First-principles data

HSE12s run on BaPt2Zn2 (#139), (100) surface plane, thickness t = 6.5 Å (remark: doubtful) finished: WF = 3.53 eV
r2SCAN run on Pt7Cu (#225), Pb incorporated on the Pt sublattice (PbPt) (next to 2 Cu and 10 Pt), 3.57% Pb doping finished: density of states within about 0.4 eV of the Fermi energy = 1.038 states/eV per atom
TM run on Fe2Pt5Pd5 (#12) finished: density of states within about 0.4 eV of the Fermi energy = 0.942 states/eV per atom, spin polarisation of the electronic states near the Fermi level = -14.14 %, maximum local spin moment = 3.290 Bohr magnetons
rVV10 run on TiSn3S6Te2 (#156) finished: density of states within about 0.4 eV of the Fermi energy = 0.331 states/eV per atom